Simulation summary

TiPtBi in R-3m / r²SCAN+rVV10 / partial DOS of Ti 3d states at E_F per eV and Ti atom 0.83 / partial DOS of Pt 5d states at E_F per eV and Pt atom 0.15 / partial DOS of Bi 6s states at E_F per eV and Bi atom 0.036 / partial DOS of Bi 6p states at E_F per eV and Bi atom 0.48